1. Y6AlGaC2 (Fm-3m, No. 225): MACE-MPA-0 (machine-learned potential) shear modulus (Hill average) 61.90 GPa, Young's modulus (Hill average) 148.6 GPa, elastic constant C11 166.8 GPa, elastic constant C12 40.57 GPa, elastic constant C44 61.09 GPa, highest zone-centre vibration of the computed cell 471.0 cm⁻¹
2. BaSr2Ca2O5 (C2/m, No. 12): SevenNet-0 (machine-learned potential) shear modulus (Hill average) 48.08 GPa, Young's modulus (Hill average) 120.6 GPa, highest zone-centre vibration of the computed cell 403.5 cm⁻¹, energy of mixing from BaSr4O5 and BaCa4O5 in the C2/m structure 12.72 meV/atom, Poisson's ratio (Hill average) 0.254, longitudinal speed of sound in a polycrystal 5.636 km/s
3. Cu2NiPt (P4/mmm, No. 123): MACE-MPA-0 (machine-learned potential) shear modulus (Hill average) 61.89 GPa, Young's modulus (Hill average) 165.0 GPa, elastic constant C11 208.4 GPa, elastic constant C12 145.3 GPa, elastic constant C13 142.7 GPa, elastic constant C33 203.5 GPa
4. NaAlTe2 (P-4m2): PET-MAD-S 1.6 (machine-learned potential) shear modulus (Hill average) 8.10 GPa, Young's modulus (Hill average) 22.24 GPa, elastic constant C11 62.09 GPa, elastic constant C12 7.29 GPa, elastic constant C13 18.92 GPa, elastic constant C33 48.57 GPa